Computed values

At the r²SCAN level, the neutral point defect V_Mg in wurtz-stannite Cu2MgSiSe4 (Mg-rich conditions) shows a formation enthalpy of 2.86 eV.

According to r²SCAN, the (010) surface of Ba5SrO6 in C2/m (ending in Ba2O2 over BaSrO2) has an outward relaxation of surface O atoms relative to the slab center of -0.26 Å and an outward relaxation of surface Ba atoms relative to the slab center of -0.05 Å.